- La2Pd3PtSn4 (P-4m2): DFT (r2SCAN) EFG V$_{zz}$ (Pt) -1.90 ×10²¹ V/m², EFG asymmetry parameter η at the Pt site 0.00
- Co$_{2}$Se (Cmcm): r2SCAN with spin–orbit coupling MCA constant 0.31 MJ/m³, magnetocrystalline energy 0.045 meV per magnetic atom, μ₀H_K 0.96 T, magnetic hardness parameter 0.77, theoretical maximum energy product 127 kJ/m³
- Ge$_{2}$LaMn (Cmcm): r2SCAN with spin–orbit coupling La orbital moment for magnetization along the b axis -0.002 Bohr magnetons, Mn orbital moment for magnetization along the b axis 0.011 Bohr magnetons, m$_{L}$(La) with spins along the c direction -0.002 Bohr magnetons, m$_{L}$(Mn) with spins along the c direction 0.015 Bohr magnetons
- F-43m AlP(111)A on F-43m GaAs(111)B, fit 3: r2SCAN+rVV10 interfacial dipole shift -0.52 eV
- BaIr2GeAs (I4mm), 193Ir Mössbauer spectrum: DFT (r2SCAN) quadrupole splitting (QS) at the Ir site 1.48 mm/s, EFG V$_{zz}$ (Ir) 9.57 ×10²¹ V/m², EFG asymmetry parameter η at the Ir site 0.17
- IrMgO$_{6}$Sr (P312): DFT (r2SCAN) EFG V$_{zz}$ (Ir) -6.49 ×10²¹ V/m², EFG asymmetry parameter η at the Ir site 0.00, Ir quadrupolar coupling magnitude 128 MHz, frequency of the uppermost Ir NQR line 64.0 MHz
- Cu$_{2}$Pd$_{2}$Pt$_{3}$ (C2/m): DFT (r2SCAN) EFG asymmetry parameter η at the Pd site 0.18
- C$_{20}$H$_{22}$F$_{6}$S$_{2}$Sb (P$\bar{1}$): r2SCAN+rVV10 net magnetic moment μ 0.00 μB per atom